DFT results

r2SCAN predicts that AgInGeSe4 (I-4, No. 82) (ε = +1.5% along [001], all other strain components zero) has an E_strain of 0.864 meV atom⁻¹ and a uniaxial stress (tension positive) of 0.681 GPa.